Simulation summary

Crystal; Space group; Method; Energy of formation [eV/atom]
Ti2Ge; P4/nmm; DFT-r2SCAN; -0.6
CsSb4Cl13; I-4; r2SCAN+rVV10; -1.3
Cu2PtAl; F-43m; DFT-r2SCAN; -0.5
Nb5Pt3; Cmmm; DFT-r2SCAN; -0.5
La3N2Cl3; Cmcm; r2SCAN+rVV10; -2.3
CrFe2Ni; Cmm2; DFT-r2SCAN; 0.1
LaMg3Sb3; R-3; r2SCAN+rVV10; -0.8
Rb2In3; I4/mmm; DFT-r2SCAN; -0.3
Mn3Ni12Si; P4/mmm; DFT-r2SCAN; -0.3
YAg2SnCl8; P2/m; r2SCAN+rVV10; -1.5
La2Rh4PtGe3; P-4m2; DFT-r2SCAN; -0.9
Rb2Hg(CN)4; Fd-3m; r2SCAN+rVV10; 0.0